DFT results

[r2SCAN meta-GGA] Y2Ni12P7 [P-6]: shortest Ni–P bond length = 2.13 Å, shortest Y–P bond length = 2.85 Å
[r2SCAN with HSE06 band edges] Zn2La2O5 [Pnma], La-on-Zn antisite (La_Zn), site 4c at 0.04 0.25 0.95, in the growth that favours it most: ΔHf (EF = E_VBM + Eg/2) = 1.89 eV
[r2SCAN meta-GGA] ScGe [Cmcm]: mean atomic volume = 19.1 Å³ per atom
[r2SCAN+U] Fe2Y2O7 [Fd-3m]: mean atomic volume = 11.4 Å³ per atom
[r2SCAN+rVV10 with HSE06 band edges] chalcopyrite SnMgAs2 [I-42d], As-on-Sn antisite (As_Sn): trap level Et − Ev (0/+1) = 0.87 eV, trap depth Ec − Et (0/+1) = 0.43 eV, trap level Et − Ev (-1/0) = 1.29 eV, trap depth Ec − Et (-1/0) = 0.01 eV
[HSE06 hybrid DFT] CdDyCsTe3 [Cmcm], (010) face, top layer half a plane of Cs, then 2 Te, from the bulk band edges (remark: 4f levels left out): CBM depth below vacuum = 0.86 eV
[r2SCAN+rVV10 with HSE06 band edges] RbBSe3 [P21/c], S on the Se site (S_Se), site 4e at 0.04 0.69 0.86, in the growth that favours it most (remark: further charges may be stable): ΔHf (EF = E_VBM + Eg/2) = 0.02 eV
[r2SCAN with HSE06 band edges] BeMgO2 [Pna21], Tb on the Mg site (Tb_Mg), in the growth that favours it most (remark: further charges may be stable): ΔHf (EF = E_VBM + Eg/2) = 0.01 eV
[r2SCAN meta-GGA] Heusler Zn2AuCu, (110) face, top layer Zn2AuCu, then Zn2AuCu: outward displacement of the outermost Cu atoms relative to the slab centre = -0.11 Å, outward displacement of the outermost Au atoms relative to the slab centre = 0.00 Å, outward displacement of the outermost Zn atoms relative to the slab centre = 0.11 Å
[r2SCAN meta-GGA] DyRhIn5 [P4/mmm], (001) surface, ending in DyIn over 2 In: vacuum work function = 3.59 eV
[r2SCAN meta-GGA] Ga5Ca3 [Cmcm], (010) face, top layer 2 Ca, then 2 Ga: E_surf = 0.70 J m-2
[r2SCAN meta-GGA] Nb3Cr3N [Fd-3m], (100) surface, ending in 2 Cr over Nb: vacuum work function = 4.18 eV